DFT results

| Compound | Case | Theory | Remark | Result |
|---|---|---|---|---|
| InGaZnO4 in the amorphous phase | In atom (bonded to 5 O and 1 H; to 5 O without the defect; 1.96 Å from the defect) at an O vacancy holding two H (charge 0; as one H on metal and a hydroxyl; the missing O was bonded to 3 In; nearest metals In at 2.0 Å, In at 2.2 Å, In at 2.3 Å, Zn at 3.0 Å and In at 3.2 Å) | HSE06 on r²SCAN geometries | such values missed their lab check, which had only other elements; a learned potential made the glass; includes a lasting rearrangement of the glass | ¹¹⁵In NMR quadrupolar coupling parameter C_Q 197 MHz |
| a-InGaZnO (In:Ga:Zn = 3:1:1) | In atom (bonded to 5 O; 3.04 Å from the defect) at an O vacancy holding two H (charge 0; as two H on metals; the missing O was bonded to 3 In and 1 Zn; nearest metals In at 2.1 Å, In at 2.1 Å, Zn at 2.3 Å, In at 2.5 Å and Zn at 2.9 Å) | r2SCAN meta-GGA | such values missed their lab check, which had only other elements; a learned potential made the glass | ¹¹⁵In NMR quadrupolar coupling parameter C_Q -157 MHz; asymmetry parameter η of the electric field gradient tensor 0.47 |
| amorphous In-Zn oxide (In:Zn = 2:1) | In atom (bonded to 6 O at 2.11 to 2.32 Å), defect-free, quenched sample 4 | r2SCAN meta-GGA | such values missed their lab check, which had only other elements; a learned potential made the glass | ¹¹⁵In NMR quadrupolar coupling parameter C_Q -187 MHz; asymmetry parameter η of the electric field gradient tensor 0.48 |
| amorphous In-Ga-Zn oxide (In:Ga:Zn = 4:1:1) | In atom (bonded to 5 O; to 4 O without the defect; 2.72 Å from the defect) at interstitial H (charge -1; as a hydroxyl; nearest metals In at 2.6 Å, In at 2.7 Å, In at 2.7 Å, In at 2.7 Å and In at 2.7 Å) | LAK on r²SCAN geometries | such values missed their lab check, which had only other elements; a learned potential made the glass; the structure isn't a minimum in HSE06; it may ionize in a larger cell; metals trap two of the electrons, and in HSE06 such forms are almost never as stable as charge +1 | ¹¹⁵In NMR quadrupolar coupling parameter C_Q -237 MHz |
| amorphous In-Ga-Zn oxide (In:Ga:Zn = 2:1:2) | In atom (bonded to 5 O; 3.96 Å from the defect) at an O vacancy holding one H (charge +1; as H on metal; the missing O was bonded to 2 In and 1 Ga; nearest metals In at 2.0 Å, Ga at 2.0 Å, In at 2.1 Å, Ga at 3.2 Å and Zn at 3.6 Å) | HSE06 on r²SCAN geometries | such values missed their lab check, which had only other elements; a learned potential made the glass; includes a lasting rearrangement of the glass; the sign means little, as η is near 1 | ¹¹⁵In NMR quadrupolar coupling parameter C_Q -158 MHz |
| amorphous In2O3 | In atom (bonded to 5 O; to 6 O without the defect; 2.57 Å from the defect) at an O vacancy (charge +2; the missing O was bonded to 4 In; nearest metals In at 2.1 Å, In at 2.1 Å, In at 2.6 Å, In at 3.0 Å and In at 3.5 Å) | LAK on r²SCAN geometries | such values missed their lab check, which had only other elements; a learned potential made the glass | ¹¹⁵In NMR quadrupolar coupling parameter C_Q 141 MHz |
| a-InZnO (In:Zn = 1:2) | In atom (bonded to 5 O; 3.28 Å from the defect) at an O vacancy (charge 0; the missing O was bonded to 5 Zn; nearest metals Zn at 1.7 Å, Zn at 1.8 Å, Zn at 2.0 Å, Zn at 2.1 Å and Zn at 2.5 Å) | HSE06 on r²SCAN geometries | such values missed their lab check, which had only other elements; a learned potential made the glass; it may ionize in a larger cell | ¹¹⁵In NMR quadrupolar coupling parameter C_Q -186 MHz |
| a-InGaZnO (In:Ga:Zn = 1:2:1) | In atom (bonded to 6 O; 2.94 Å from the defect) at interstitial H (charge -1; as a hydroxyl; nearest metals In at 2.7 Å, In at 2.9 Å, Ga at 3.1 Å, Ga at 3.2 Å and In at 3.2 Å) | r2SCAN meta-GGA | such values missed their lab check, which had only other elements; a learned potential made the glass; metals trap two of the electrons, and in HSE06 such forms are almost never as stable as charge +1; includes a lasting rearrangement of the glass | ¹¹⁵In NMR quadrupolar coupling parameter C_Q -164 MHz; asymmetry parameter η of the electric field gradient tensor 0.28 |
| a-InGaZnO (In:Ga:Zn = 5:1:6) | In atom (bonded to 6 O; 3.68 Å from the defect) at an O vacancy (charge +2; the missing O was bonded to 1 In, 1 Ga and 2 Zn; nearest metals Zn at 1.9 Å, Zn at 2.2 Å, Ga at 2.4 Å, In at 2.6 Å and Zn at 3.1 Å) | LAK on r²SCAN geometries | such values missed their lab check, which had only other elements; a learned potential made the glass | ¹¹⁵In NMR quadrupolar coupling parameter C_Q 272 MHz |
| a-InGaO (In:Ga = 2:1) | In atom (bonded to 6 O at 2.11 to 2.28 Å), pristine, quenched model 7 | r2SCAN meta-GGA | such values missed their lab check, which had only other elements; a learned potential made the glass; the sign means little, as η is near 1 | ¹¹⁵In NMR quadrupolar coupling parameter C_Q -141 MHz; asymmetry parameter η of the electric field gradient tensor 0.92 |
| a-InGaZnO (In:Ga:Zn = 3:1:2) | In atom (bonded to 5 O; 3.44 Å from the defect) at interstitial H (charge +1; as a hydroxyl; nearest metals In at 2.4 Å, In at 2.4 Å, Ga at 2.4 Å, Zn at 2.6 Å and Zn at 3.2 Å) | r2SCAN meta-GGA | such values missed their lab check, which had only other elements; a learned potential made the glass | ¹¹⁵In NMR quadrupolar coupling parameter C_Q 110 MHz; asymmetry parameter η of the electric field gradient tensor 0.71 |
| a-InZnO (In:Zn = 5:1) | In atom (bonded to 5 O; 2.85 Å from the defect) at an O vacancy holding one H (charge -1; as H on metal; the missing O was bonded to 4 In; nearest metals In at 1.7 Å, In at 2.4 Å, In at 2.4 Å, In at 2.8 Å and Zn at 3.4 Å) | r2SCAN meta-GGA | such values missed their lab check, which had only other elements; a learned potential made the glass; metals trap two of the electrons, and in HSE06 such forms are almost never as stable as charge +1 | ¹¹⁵In NMR quadrupolar coupling parameter C_Q -314 MHz; asymmetry parameter η of the electric field gradient tensor 0.38 |